1. C7H4NiO2S7 (C2/c), at 4 GPa: rVV10 calculated VBM–CBM gap 0.38 eV